First-principles data

crystal, symmetry, case, functional, remark, result
selenium monosulfide (SeS), P1, "(001)-plane biaxial strain: +3%, cell clamped out of plane", HSE06+D3, doubtful, direction-averaged hole mass mh (harmonic mean) 0.923 m0
Ca2Si3O8, C2/m, -, WC, -, conduction-band effective mass 0.49 m0
Fe4Al3Ge, P4/mmm, -, PBEsol, -, formation enthalpy -0.32 eV per atom
FePt3Ni4, Immm, -, r2SCAN, -, unit-cell edge length a 3.627 angstrom; cell length b 3.777 angstrom; lattice parameter c 14.85 angstrom; calculated density 14.30 g/cm^3; average nearest-neighbor distance ⟨dNN⟩ 2.554 angstrom
Zr3InN, Pm-3m, -2% strain applied along the [001] axis, BEEF-vdW, -, "uniaxial stress (+ tensile, − compressive) -0.461 GPa"
LaInGeN2O2, P3m1, -, PBEsol, -, direction-averaged hole mass mh (harmonic mean) 1.424 m0
NbMn2Te6, C2/m, +1.6% biaxial strain parallel to (010), vdW-DF-cx, -, net spin moment 0.49 Bohr magnetons per atom
C3H9ClSi, P21/m, at a pressure of 4 GPa, HISS+SOC, -, conduction-band effective mass 1.07 m0
Sr2Mn4PbSi3, Amm2, -, HSE06, doubtful: it includes the strain energy of another functional's geometry, formation enthalpy -0.01 eV per atom
Fe2Pt2Ni7, C2/m, -, PBEsol, -, avg. NN distance at the Fe site (12 neighbors) 2.490 angstrom
Cd4S2SeTe, R3m, -, r2SCAN, -, density of states within about 0.2 eV of the Fermi energy 0.135 states/eV per atom
PbCd2SSe2, Cm, -, HSE06, -, formation enthalpy -0.62 eV per atom
Bi2InO4F, C2/m, -0.8% biaxial strain parallel to (001), r2SCAN, -, average volume per atom 13.9 Å^3/atom
lead(II) metasilicate (PbSiO3), Amm2, -, PBEsol, -, direction-averaged hole mass mh (harmonic mean) 0.325 m0
InAl5NAs5, Pmm2, -, SevenNet-l3i5+D3(BJ) (machine-learned potential), without LO-TO splitting, ω_max(Γ) 428 cm^-1
Ga6NP4As, P3m1, -, MACE-MPA-0 (machine-learned potential), -, bulk modulus B 77 GPa
Sc4ZrLi5, P4/mmm, -, PET-OMAD-S (machine-learned potential), -, formation enthalpy 0.25 eV per atom
Ta2RuAl3, P63/mmc, -, mBEEF, -, formation enthalpy -0.47 eV per atom
MgZnBiSbN4, Pc, -, mTASK, -, optical transition energy (median) 5.847 eV
marcasite cobalt dinitride, -, -, HSE06, -, theoretical electronic band gap 0.00 eV
NaBaAgSnS4, I-4, -, PBEsol, -, lowest zone-center optical phonon frequency (negative if imaginary) 36.18 cm^-1; average high-frequency dielectric constant 6.018; static refractive index n(0) averaged over directions 2.453
NaScSSe, R3m, -, HSE06, -, theoretical electronic band gap 2.29 eV
Zr3TiC2Sn2, P3m1, -, PET-OMAD-S (machine-learned potential), without LO-TO splitting, ω_max(Γ) 593 cm^-1
Ag2SrSnSe4, I-42m, -, rMS-RPBEl, -, formation enthalpy -0.63 eV per atom